We ran r2SCAN on SrPd2GaSb (space group P4/nmm) and found that its ⟨q_Bader⟩(Sr) is 1.42 e, its ⟨q_Bader⟩(Pd) is -0.75 e, its ⟨q_Bader⟩(Ga) is 0.24 e and its ⟨q_Bader⟩(Sb) is -0.15 e.

When K4U3TiO12 (space group I4/mmm) is calculated with r²SCAN+U, the ⟨q_Bader⟩(K) is 0.85 e, the ⟨q_Bader⟩(U) is 2.89 e, the ⟨q_Bader⟩(Ti) is 2.40 e and the ⟨q_Bader⟩(O) is -1.21 e.

When Sc3CoAg2 (space group Cmmm) is calculated with r2SCAN, the ⟨q_Bader⟩(Sc) is 1.50 e, the ⟨q_Bader⟩(Co) is -1.58 e and the ⟨q_Bader⟩(Ag) is -1.46 e.

When CuSbTe (space group Pnma) is calculated with r²SCAN+rVV10, the ⟨q_Bader⟩(Cu) is 0.15 e, the ⟨q_Bader⟩(Sb) is 0.18 e and the ⟨q_Bader⟩(Te) is -0.33 e.

When Ba4Pd (space group C2/c) is calculated with r²SCAN+rVV10, the ⟨q_Bader⟩(Ba) is 0.45 e and the ⟨q_Bader⟩(Pd) is -1.81 e.

We ran r2SCAN on Y2ZnSi3 (space group Imm2) and found that its ⟨q_Bader⟩(Y) is 1.62 e, its ⟨q_Bader⟩(Zn) is -0.60 e and its ⟨q_Bader⟩(Si) is -0.88 e.

We ran r2SCAN on MgZnMn4S8 (space group I-4m2) and found that its ⟨q_Bader⟩(Mg) is 1.67 e, its ⟨q_Bader⟩(Zn) is 0.97 e, its ⟨q_Bader⟩(Mn) is 1.36 e and its ⟨q_Bader⟩(S) is -1.01 e.

We ran r2SCAN on Sc4BiPTe2 (space group P2/m) and found that its ⟨q_Bader⟩(Sc) is 1.59 e, its ⟨q_Bader⟩(Bi) is -1.57 e, its ⟨q_Bader⟩(P) is -2.05 e and its ⟨q_Bader⟩(Te) is -1.36 e.